Relaxed structures from a DFT study of SiH3 adsorbed on Mo(110) precovered with 1.7 acac per nm²

They can include metastable forms and reference structures, such as a clean host or a free molecule. Learned potentials proposed many of the starting structures, and made any amorphous part.

A slab (C15H24Mo100O6Si), relaxed in rev-vdW-DF2 with the first 50 atoms held:
146
Lattice="13.6343 0 0 -4.5448 12.8545 0 0 0 25" pbc="T T F"
Mo 0 0 6
Mo 2.727 0 6
Mo 5.454 0 6
Mo 8.181 0 6
Mo 10.907 0 6
Mo -0.909 2.571 6
Mo 1.818 2.571 6
Mo 4.545 2.571 6
Mo 7.272 2.571 6
Mo 9.998 2.571 6
Mo -1.818 5.142 6
Mo 0.909 5.142 6
Mo 3.636 5.142 6
Mo 6.363 5.142 6
Mo 9.089 5.142 6
Mo -2.727 7.713 6
Mo 0 7.713 6
Mo 2.727 7.713 6
Mo 5.454 7.713 6
Mo 8.181 7.713 6
Mo -3.636 10.284 6
Mo -0.909 10.284 6
Mo 1.818 10.284 6
Mo 4.545 10.284 6
Mo 7.272 10.284 6
Mo 0.909 1.286 8.226
Mo 3.636 1.286 8.226
Mo 6.363 1.286 8.226
Mo 9.089 1.286 8.226
Mo 11.816 1.286 8.226
Mo 0 3.856 8.226
Mo 2.727 3.856 8.226
Mo 5.454 3.856 8.226
Mo 8.181 3.856 8.226
Mo 10.907 3.856 8.226
Mo -0.909 6.427 8.226
Mo 1.818 6.427 8.226
Mo 4.545 6.427 8.226
Mo 7.272 6.427 8.226
Mo 9.999 6.427 8.226
Mo -1.818 8.998 8.226
Mo 0.909 8.998 8.226
Mo 3.636 8.998 8.226
Mo 6.363 8.998 8.226
Mo 9.089 8.998 8.226
Mo -2.727 11.569 8.226
Mo 0 11.569 8.226
Mo 2.727 11.569 8.226
Mo 5.454 11.569 8.226
Mo 8.181 11.569 8.226
Mo 10.899 0.009 10.439
Mo -0.89 2.566 10.406
Mo 1.822 2.571 10.446
Mo 4.576 2.582 10.417
Mo 7.284 2.565 10.43
Mo 6.373 5.124 10.444
Mo 11.807 5.12 10.446
Mo 3.628 5.155 10.435
Mo -2.719 7.727 10.442
Mo 2.738 7.739 10.406
Mo 5.475 7.714 10.445
Mo -3.633 10.296 10.412
Mo 1.82 10.3 10.441
Mo 4.548 10.279 10.414
Mo 8.17 0.012 10.486
Mo 9.994 2.573 10.469
Mo 9.067 5.138 10.461
Mo 0.887 5.152 10.488
Mo 0.003 7.694 10.493
Mo 8.17 7.704 10.503
Mo -0.911 10.269 10.466
Mo 7.287 10.286 10.481
Mo -4.536 12.844 10.473
Mo -1.796 12.836 10.495
Mo 0.901 12.85 10.514
Mo 5.46 3.867 12.54
Mo 3.653 8.982 12.529
Mo 0.899 1.343 12.611
Mo 11.845 1.306 12.638
Mo 2.76 3.813 12.576
Mo 10.946 3.782 12.551
Mo 4.525 6.4 12.552
Mo 10.047 6.39 12.642
Mo -1.875 8.992 12.591
Mo 6.307 8.978 12.649
Mo 2.731 11.493 12.612
Mo 5.435 11.544 12.61
Mo 8.247 11.592 12.633
Mo 6.357 1.332 12.724
Mo 9.078 1.338 12.684
Mo 3.621 1.41 12.683
Mo 8.21 3.845 12.659
Mo 0.037 3.876 12.681
Mo -1.033 6.393 12.714
Mo 1.932 6.429 12.67
Mo 7.165 6.452 12.708
Mo 0.935 8.933 12.661
Mo 9.138 9.02 12.658
Mo 0.018 11.47 12.703
Mo -2.697 11.6 12.659
H 13.167 0.506 13.757
O 8.395 5.459 14.107
O -1.113 7.92 14.236
O 1.466 11.872 14.237
O -0.041 5.362 14.262
O 7.073 7.918 14.298
O -1.287 12.02 14.27
H 5.72 11.362 14.422
Si 10.561 0.199 14.488
C 6.077 0.351 14.714
C 3.424 0.503 14.695
C 1.166 5.978 14.681
C 9.476 6.109 14.734
C 0.132 8.423 14.693
C 8.313 8.477 14.693
C 4.782 1.034 14.776
C 1.203 7.434 14.767
C 9.428 7.549 14.795
H 10.422 4.267 15.324
H 2.069 7.787 15.335
H 10.298 7.957 15.32
H 1.394 0.718 15.425
H 4.821 1.962 15.355
H 2.036 4.134 15.373
H 7.428 10.26 15.539
H -0.771 10.143 15.637
H 7.963 0.036 15.707
C 1.897 5.171 15.725
C 10.231 5.278 15.727
C 2.429 0.899 15.759
C 8.167 9.491 15.805
C 6.983 0.487 15.913
H 2.886 5.599 15.931
C -0.014 9.376 15.853
H 10.786 0.149 15.974
H 2.528 1.962 16.014
H 11.2 5.743 15.954
H 0.938 9.892 16.046
H 9.129 9.989 15.997
H 7.138 1.547 16.162
H 2.602 0.3 16.674
H 1.314 5.139 16.665
H 9.655 5.167 16.664
H 7.834 8.996 16.737
H -0.307 8.825 16.767
H 1.994 12.834 16.791

A slab (C15H24Mo100O6Si), relaxed in rev-vdW-DF2 with the first 50 atoms held:
146
Lattice="13.6343 0 0 -4.5448 12.8545 0 0 0 25" pbc="T T F"
Mo 0 0 6
Mo 2.727 0 6
Mo 5.454 0 6
Mo 8.181 0 6
Mo 10.907 0 6
Mo -0.909 2.571 6
Mo 1.818 2.571 6
Mo 4.545 2.571 6
Mo 7.272 2.571 6
Mo 9.998 2.571 6
Mo -1.818 5.142 6
Mo 0.909 5.142 6
Mo 3.636 5.142 6
Mo 6.363 5.142 6
Mo 9.089 5.142 6
Mo -2.727 7.713 6
Mo 0 7.713 6
Mo 2.727 7.713 6
Mo 5.454 7.713 6
Mo 8.181 7.713 6
Mo -3.636 10.284 6
Mo -0.909 10.284 6
Mo 1.818 10.284 6
Mo 4.545 10.284 6
Mo 7.272 10.284 6
Mo 0.909 1.286 8.226
Mo 3.636 1.286 8.226
Mo 6.363 1.286 8.226
Mo 9.089 1.286 8.226
Mo 11.816 1.286 8.226
Mo 0 3.856 8.226
Mo 2.727 3.856 8.226
Mo 5.454 3.856 8.226
Mo 8.181 3.856 8.226
Mo 10.907 3.856 8.226
Mo -0.909 6.427 8.226
Mo 1.818 6.427 8.226
Mo 4.545 6.427 8.226
Mo 7.272 6.427 8.226
Mo 9.999 6.427 8.226
Mo -1.818 8.998 8.226
Mo 0.909 8.998 8.226
Mo 3.636 8.998 8.226
Mo 6.363 8.998 8.226
Mo 9.089 8.998 8.226
Mo -2.727 11.569 8.226
Mo 0 11.569 8.226
Mo 2.727 11.569 8.226
Mo 5.454 11.569 8.226
Mo 8.181 11.569 8.226
Mo 2.714 0.009 10.428
Mo -0.896 2.551 10.448
Mo 4.575 2.585 10.419
Mo 3.63 5.145 10.444
Mo 6.382 5.119 10.449
Mo 11.813 5.122 10.439
Mo -2.709 7.735 10.441
Mo 2.739 7.744 10.418
Mo 5.474 7.711 10.447
Mo 1.816 10.285 10.407
Mo 9.998 10.263 10.406
Mo 0.896 12.825 10.442
Mo 8.177 0.017 10.506
Mo 10.898 0.005 10.454
Mo 1.823 2.579 10.459
Mo 7.289 2.55 10.485
Mo 9.988 2.59 10.454
Mo 0.886 5.144 10.498
Mo 9.067 5.153 10.462
Mo 0.006 7.698 10.502
Mo 8.173 7.693 10.471
Mo -0.898 10.277 10.489
Mo 4.525 10.315 10.462
Mo 7.286 10.27 10.463
Mo -4.528 12.836 10.455
Mo 10.947 3.823 12.542
Mo 3.641 1.28 12.589
Mo 11.85 1.312 12.575
Mo 2.751 3.824 12.599
Mo 5.399 3.859 12.568
Mo 4.551 6.404 12.56
Mo 10.066 6.373 12.591
Mo -1.87 8.982 12.614
Mo 3.67 8.996 12.558
Mo 6.301 9.049 12.597
Mo -2.735 11.524 12.608
Mo 0.002 11.57 12.59
Mo 5.525 11.582 12.634
Mo 8.161 11.598 12.567
Mo 0.861 1.348 12.707
Mo 6.272 1.282 12.652
Mo 9.203 1.334 12.726
Mo 0.045 3.9 12.698
Mo 8.171 3.871 12.721
Mo -1.006 6.392 12.72
Mo 7.186 6.386 12.735
Mo 1.938 6.458 12.659
Mo 9.115 8.937 12.697
Mo 0.959 8.984 12.688
Mo 2.677 11.593 12.7
O 7.372 8.021 14.094
O -1.117 7.91 14.248
O 4.763 12.669 14.239
O 8.284 2.344 14.319
O -0.05 5.37 14.303
O 8.063 5.356 14.363
Si 2.372 0.29 14.499
H -2.807 11.579 14.471
H 0.875 1.153 14.552
C 7.065 1.752 14.697
C 9.329 5.858 14.706
C 1.164 5.991 14.684
C 0.125 8.431 14.694
C 8.584 8.376 14.749
C 3.515 12.16 14.694
C 7.003 0.309 14.806
C 1.198 7.445 14.789
C 9.515 7.266 14.866
H 10.208 3.908 15.124
H 6.163 3.626 15.308
H 2.084 4.139 15.324
H 10.453 7.535 15.362
H 2.065 7.799 15.355
H 1.579 12.819 15.361
C 10.141 4.919 15.569
H -0.772 10.19 15.562
H 7.796 10.206 15.563
H 4.383 10.383 15.556
C 6.281 2.592 15.678
C 1.942 5.174 15.688
H 11.158 5.304 15.724
H 5.283 2.167 15.85
C -0.064 9.395 15.842
C 3.697 11.196 15.843
H 2.932 5.613 15.872
C 8.421 9.356 15.877
H 2.562 0.287 15.99
H 0.891 9.863 16.116
H 2.735 10.752 16.131
H 9.405 9.746 16.176
H 6.823 2.648 16.642
H 9.647 4.795 16.552
H 1.389 5.118 16.644
H -0.458 8.867 16.731
H 4.117 11.72 16.722
H 7.951 8.876 16.756

A slab (C15H24Mo100O6Si), relaxed in rev-vdW-DF2 with the first 50 atoms held:
146
Lattice="13.6343 0 0 -4.5448 12.8545 0 0 0 25" pbc="T T F"
Mo 0 0 6
Mo 2.727 0 6
Mo 5.454 0 6
Mo 8.181 0 6
Mo 10.907 0 6
Mo -0.909 2.571 6
Mo 1.818 2.571 6
Mo 4.545 2.571 6
Mo 7.272 2.571 6
Mo 9.998 2.571 6
Mo -1.818 5.142 6
Mo 0.909 5.142 6
Mo 3.636 5.142 6
Mo 6.363 5.142 6
Mo 9.089 5.142 6
Mo -2.727 7.713 6
Mo 0 7.713 6
Mo 2.727 7.713 6
Mo 5.454 7.713 6
Mo 8.181 7.713 6
Mo -3.636 10.284 6
Mo -0.909 10.284 6
Mo 1.818 10.284 6
Mo 4.545 10.284 6
Mo 7.272 10.284 6
Mo 0.909 1.286 8.226
Mo 3.636 1.286 8.226
Mo 6.363 1.286 8.226
Mo 9.089 1.286 8.226
Mo 11.816 1.286 8.226
Mo 0 3.856 8.226
Mo 2.727 3.856 8.226
Mo 5.454 3.856 8.226
Mo 8.181 3.856 8.226
Mo 10.907 3.856 8.226
Mo -0.909 6.427 8.226
Mo 1.818 6.427 8.226
Mo 4.545 6.427 8.226
Mo 7.272 6.427 8.226
Mo 9.999 6.427 8.226
Mo -1.818 8.998 8.226
Mo 0.909 8.998 8.226
Mo 3.636 8.998 8.226
Mo 6.363 8.998 8.226
Mo 9.089 8.998 8.226
Mo -2.727 11.569 8.226
Mo 0 11.569 8.226
Mo 2.727 11.569 8.226
Mo 5.454 11.569 8.226
Mo 8.181 11.569 8.226
Mo 0.001 0.022 10.442
Mo 2.734 0.002 10.445
Mo 8.185 0.016 10.431
Mo 7.239 2.569 10.415
Mo 12.715 2.56 10.414
Mo 0.904 5.159 10.445
Mo 0.003 7.709 10.444
Mo 2.716 7.743 10.43
Mo 5.446 7.688 10.425
Mo -0.918 10.25 10.422
Mo 4.524 10.276 10.43
Mo 9.989 10.287 10.441
Mo 10.932 -0.001 10.466
Mo 1.808 2.588 10.462
Mo 4.545 2.563 10.457
Mo 10.005 2.585 10.455
Mo -1.813 5.136 10.477
Mo 3.653 5.131 10.48
Mo 6.379 5.145 10.482
Mo 9.081 5.167 10.491
Mo -2.713 7.698 10.451
Mo 8.189 7.725 10.465
Mo 1.808 10.301 10.498
Mo 7.274 10.297 10.483
Mo 0.92 12.849 10.495
Mo 9.047 1.334 12.53
Mo 0.923 1.258 12.574
Mo 3.593 1.351 12.606
Mo -0.024 3.79 12.628
Mo 10.929 3.813 12.589
Mo 2.725 3.861 12.629
Mo 1.827 6.405 12.598
Mo 4.485 6.474 12.6
Mo 3.678 8.95 12.581
Mo -1.859 9.004 12.564
Mo 6.327 9.016 12.65
Mo 9.15 9.019 12.604
Mo -2.719 11.607 12.57
Mo 5.372 11.6 12.646
Mo 6.29 1.25 12.651
Mo 11.781 1.257 12.653
Mo 8.212 3.731 12.656
Mo 5.491 3.844 12.739
Mo 9.964 6.373 12.681
Mo -0.981 6.473 12.7
Mo 7.266 6.496 12.697
Mo 0.868 9.047 12.711
Mo 8.284 11.545 12.704
Mo -0.134 11.57 12.653
Mo 2.831 11.608 12.723
O 5.798 5.854 14.123
O 7.089 12.544 14.136
O 2.781 10.03 14.163
O 8.314 10.05 14.245
O 8.563 5.965 14.3
O 1.894 12.665 14.304
H -0.141 3.861 14.484
Si 0.533 5.413 14.502
H -0.965 6.271 14.551
C 8.465 4.617 14.708
C 7.08 9.519 14.698
C 1.555 9.615 14.748
C 5.972 11.915 14.722
C 0.65 12.099 14.675
C 5.823 4.597 14.78
C 5.982 10.472 14.78
C 0.552 10.662 14.842
C 7.157 4.027 14.877
H 4.305 1.144 15.224
H 10.563 4.447 15.24
H 9.601 0.907 15.321
H 5.107 10.082 15.31
H 7.181 3.085 15.434
H -0.334 10.357 15.406
C 4.426 0.123 15.635
H 3.853 4.805 15.622
H 8.005 7.799 15.624
H 2.42 7.854 15.63
C 9.566 4.223 15.664
C 5.233 12.749 15.726
C 7.238 8.552 15.847
H -1.118 12.57 15.837
H 9.521 3.153 15.904
C 4.861 4.491 15.932
C 1.742 8.674 15.909
H 0.719 5.412 15.993
H 6.289 8.028 16.033
H 4.255 12.3 15.952
H 0.777 8.237 16.204
H 4.807 3.45 16.283
H 4.979 0.213 16.591
H 9.472 4.802 16.603
H 5.814 12.845 16.663
H 5.188 5.126 16.776
H 7.526 9.096 16.766
H 2.161 9.21 16.782

A slab (C15H24Mo100O6Si), relaxed in rev-vdW-DF2 with the first 50 atoms held:
146
Lattice="13.6343 0 0 -4.5448 12.8545 0 0 0 25" pbc="T T F"
Mo 0 0 6
Mo 2.727 0 6
Mo 5.454 0 6
Mo 8.181 0 6
Mo 10.907 0 6
Mo -0.909 2.571 6
Mo 1.818 2.571 6
Mo 4.545 2.571 6
Mo 7.272 2.571 6
Mo 9.998 2.571 6
Mo -1.818 5.142 6
Mo 0.909 5.142 6
Mo 3.636 5.142 6
Mo 6.363 5.142 6
Mo 9.089 5.142 6
Mo -2.727 7.713 6
Mo 0 7.713 6
Mo 2.727 7.713 6
Mo 5.454 7.713 6
Mo 8.181 7.713 6
Mo -3.636 10.284 6
Mo -0.909 10.284 6
Mo 1.818 10.284 6
Mo 4.545 10.284 6
Mo 7.272 10.284 6
Mo 0.909 1.286 8.226
Mo 3.636 1.286 8.226
Mo 6.363 1.286 8.226
Mo 9.089 1.286 8.226
Mo 11.816 1.286 8.226
Mo 0 3.856 8.226
Mo 2.727 3.856 8.226
Mo 5.454 3.856 8.226
Mo 8.181 3.856 8.226
Mo 10.907 3.856 8.226
Mo -0.909 6.427 8.226
Mo 1.818 6.427 8.226
Mo 4.545 6.427 8.226
Mo 7.272 6.427 8.226
Mo 9.999 6.427 8.226
Mo -1.818 8.998 8.226
Mo 0.909 8.998 8.226
Mo 3.636 8.998 8.226
Mo 6.363 8.998 8.226
Mo 9.089 8.998 8.226
Mo -2.727 11.569 8.226
Mo 0 11.569 8.226
Mo 2.727 11.569 8.226
Mo 5.454 11.569 8.226
Mo 8.181 11.569 8.226
Mo 10.899 0.011 10.431
Mo 10.013 2.601 10.416
Mo 12.723 2.558 10.403
Mo 3.627 5.141 10.443
Mo 0.904 5.15 10.435
Mo 9.097 5.162 10.439
Mo 2.758 7.723 10.427
Mo 1.811 10.266 10.441
Mo 4.545 10.288 10.447
Mo 7.292 10.303 10.416
Mo 10 10.265 10.422
Mo 0.915 12.853 10.422
Mo 8.161 0.006 10.488
Mo 1.822 2.566 10.479
Mo 4.551 2.572 10.455
Mo 7.274 2.562 10.502
Mo -1.798 5.149 10.455
Mo 6.355 5.119 10.473
Mo 0.011 7.717 10.466
Mo 5.469 7.683 10.499
Mo 8.166 7.698 10.504
Mo 10.898 7.706 10.48
Mo -0.937 10.27 10.486
Mo -1.821 12.836 10.465
Mo -4.518 12.851 10.455
Mo 10.915 3.871 12.537
Mo 8.183 11.564 12.549
Mo 0.852 1.321 12.606
Mo 11.843 1.268 12.557
Mo 0.01 3.836 12.627
Mo 5.36 3.817 12.619
Mo 2.763 3.878 12.596
Mo 1.861 6.427 12.594
Mo 10.003 6.357 12.635
Mo 0.967 8.975 12.614
Mo 3.593 9.041 12.576
Mo 0.099 11.531 12.58
Mo 5.491 11.545 12.591
Mo 3.617 1.198 12.685
Mo 6.264 1.256 12.68
Mo 9.224 1.295 12.658
Mo 8.198 3.803 12.67
Mo 7.279 6.313 12.711
Mo -0.973 6.514 12.701
Mo 4.572 6.467 12.682
Mo -1.789 9.034 12.67
Mo 9.034 9.013 12.674
Mo 6.331 9.125 12.675
Mo -2.815 11.509 12.723
Mo 2.789 11.598 12.678
O 1.929 0.27 14.099
O 6.124 2.736 14.249
O 7.221 0.215 14.276
O 8.738 6.716 14.257
O 5.983 6.859 14.292
O -1.864 10.457 14.325
H -0.041 3.927 14.492
Si 0.559 5.5 14.511
H -0.952 6.339 14.548
C 8.434 0.834 14.664
C 7.364 3.258 14.689
C 8.803 8.063 14.694
C 6.157 8.203 14.693
C -0.608 10.986 14.677
C 3.132 0.632 14.755
C 8.457 2.292 14.752
C 7.509 8.729 14.796
C -0.459 12.401 14.859
H 0.321 9.054 15.089
H 9.316 2.657 15.324
H 4.109 8.445 15.359
H 7.551 9.666 15.359
H 4.781 11.857 15.37
H 0.47 12.688 15.362
H 2.319 2.456 15.549
H 6.442 4.962 15.646
H 10.763 7.831 15.558
C 0.196 10.055 15.555
C 9.179 0.043 15.711
C 5.136 8.628 15.722
C 7.221 4.214 15.849
C 9.787 8.265 15.821
H 1.191 10.468 15.768
H 10.167 0.48 15.908
C 2.979 1.634 15.865
H 8.165 4.751 16.023
H 0.728 5.512 16.002
H 9.933 9.337 16.016
H 5.236 9.695 15.962
H 3.961 2.058 16.118
H -0.337 9.885 16.51
H 8.602 0.016 16.656
H 9.42 7.78 16.745
H 5.275 8.042 16.651
H 2.551 1.164 16.77
H 6.955 3.659 16.769

A slab (C15H21Mo100O6), relaxed in rev-vdW-DF2 with the first 50 atoms held:
142
Lattice="13.6343 0 0 -4.5448 12.8545 0 0 0 25" pbc="T T F"
Mo 0 0 6
Mo 2.727 0 6
Mo 5.454 0 6
Mo 8.181 0 6
Mo 10.907 0 6
Mo -0.909 2.571 6
Mo 1.818 2.571 6
Mo 4.545 2.571 6
Mo 7.272 2.571 6
Mo 9.998 2.571 6
Mo -1.818 5.142 6
Mo 0.909 5.142 6
Mo 3.636 5.142 6
Mo 6.363 5.142 6
Mo 9.089 5.142 6
Mo -2.727 7.713 6
Mo 0 7.713 6
Mo 2.727 7.713 6
Mo 5.454 7.713 6
Mo 8.181 7.713 6
Mo -3.636 10.284 6
Mo -0.909 10.284 6
Mo 1.818 10.284 6
Mo 4.545 10.284 6
Mo 7.272 10.284 6
Mo 0.909 1.286 8.226
Mo 3.636 1.286 8.226
Mo 6.363 1.286 8.226
Mo 9.089 1.286 8.226
Mo 11.816 1.286 8.226
Mo 0 3.856 8.226
Mo 2.727 3.856 8.226
Mo 5.454 3.856 8.226
Mo 8.181 3.856 8.226
Mo 10.907 3.856 8.226
Mo -0.909 6.427 8.226
Mo 1.818 6.427 8.226
Mo 4.545 6.427 8.226
Mo 7.272 6.427 8.226
Mo 9.999 6.427 8.226
Mo -1.818 8.998 8.226
Mo 0.909 8.998 8.226
Mo 3.636 8.998 8.226
Mo 6.363 8.998 8.226
Mo 9.089 8.998 8.226
Mo -2.727 11.569 8.226
Mo 0 11.569 8.226
Mo 2.727 11.569 8.226
Mo 5.454 11.569 8.226
Mo 8.181 11.569 8.226
Mo 2.719 0 10.443
Mo -0.904 2.557 10.44
Mo 4.552 2.567 10.448
Mo 3.634 5.147 10.441
Mo 6.379 5.112 10.448
Mo 11.808 5.124 10.441
Mo -2.708 7.736 10.435
Mo 2.738 7.745 10.417
Mo 5.477 7.711 10.444
Mo -3.624 10.288 10.416
Mo 1.821 10.283 10.405
Mo 0.897 12.824 10.434
Mo 9.091 12.846 10.439
Mo 8.179 0.014 10.513
Mo 10.898 0 10.458
Mo 7.289 2.548 10.491
Mo 1.81 2.577 10.462
Mo 9.987 2.588 10.456
Mo 0.891 5.145 10.496
Mo 9.064 5.156 10.465
Mo 0.006 7.697 10.503
Mo 8.176 7.699 10.484
Mo -0.888 10.268 10.481
Mo 4.533 10.311 10.466
Mo 7.286 10.267 10.457
Mo 10.946 3.824 12.539
Mo 0.928 1.3 12.599
Mo 3.616 1.278 12.59
Mo 11.877 1.314 12.561
Mo 2.754 3.815 12.61
Mo 5.402 3.864 12.578
Mo 4.538 6.398 12.554
Mo 10.055 6.391 12.592
Mo -1.894 9.021 12.611
Mo 3.671 8.991 12.551
Mo 6.306 9.014 12.61
Mo -2.737 11.575 12.571
Mo -0.021 11.57 12.565
Mo 5.542 11.582 12.631
Mo 8.185 11.584 12.57
Mo 6.254 1.271 12.653
Mo 9.209 1.333 12.729
Mo 0.054 3.882 12.683
Mo 8.182 3.855 12.721
Mo -1.011 6.391 12.713
Mo 7.171 6.377 12.736
Mo 1.935 6.453 12.658
Mo 0.961 8.977 12.692
Mo 9.138 8.969 12.706
Mo 2.675 11.591 12.696
O -1.102 7.924 14.213
O 7.191 7.949 14.184
O 4.775 12.663 14.238
O 8.293 2.337 14.323
O -0.058 5.363 14.29
O 8.058 5.348 14.35
C 7.071 1.742 14.688
C 9.31 5.895 14.685
C 1.157 5.977 14.68
C 0.136 8.428 14.695
C 8.438 8.38 14.718
C 3.529 12.154 14.69
C 7.015 0.298 14.809
C 9.437 7.322 14.816
C 1.197 7.43 14.79
H 10.22 3.983 15.18
H 6.161 3.615 15.293
H 2.062 4.122 15.335
H 10.357 7.629 15.324
H 2.064 7.776 15.363
H 1.601 12.806 15.377
H 4.397 10.368 15.537
C 10.129 5.005 15.593
H -0.758 10.184 15.571
H 7.623 10.175 15.59
C 6.281 2.582 15.666
C 1.922 5.159 15.693
H 11.137 5.413 15.744
H 5.285 2.154 15.84
C 3.707 11.176 15.828
H 2.912 5.594 15.884
C 8.287 9.343 15.87
C -0.064 9.376 15.852
H 9.266 9.762 16.143
H 2.745 10.727 16.105
H 0.89 9.828 16.152
H 6.822 2.643 16.63
H 9.626 4.909 16.574
H 1.36 5.111 16.645
H -0.48 8.839 16.726
H 4.12 11.69 16.716
H 7.863 8.832 16.754
